Calculations on Co2PdAl3 (space group P4/mmm) with LDA yield a density of states within about 0.4 eV of the Fermi level of 0.442 states/eV per atom. Calculations on RbBaHgBi (space group F-43m) with MS-PBEl yield a hole mass (harmonic mean over directions) of 0.387 m_e. Calculations on a La_Na^0 center (site 1 of 2) in Na2LaSbTe4 (space group P2/m) (32-atom cell, from the pure elements) with PBEsol yield a formation energy of -0.4 eV. Measurements on undoped As2Te3 (amorphous) find an optical gap of 0.83 eV (298 K, from (αħω)^1/2 extrapolation). Calculations on a Pb_As center in beta-arsenic telluride (space group R-3m) (1 in 14) with HSE06+D3(BJ) yield a computed widest gap near the Fermi level of 0.683 eV and a computed gap between filled and empty levels of 0.000 eV. Calculations on the (11-20) surface of CoNiCu2 (space group R-3m) (7.4 Å film) with TM yield a computed band gap of 0.0 eV. With HSE06, we obtain for an Al_Zn center in SrLa3Zn2 (space group P4/mmm) (1 in 8) a density of states within about 0.4 eV of the Fermi level of 0.861 states/eV per atom. With WC, we obtain for a thin film exposing the (101) face of Nb4CrSi3 (about 9 Å thick) a density of states within about 0.2 eV of the Fermi level of 0.665 states/eV per atom. With rMS-RPBEl, we obtain for a V_Zr^0 center (next to 7 Cu) in Zr4CoCu3 (space group Pmm2) (32-atom cell) a density of states within about 0.4 eV of the Fermi level of 0.949 states/eV per atom.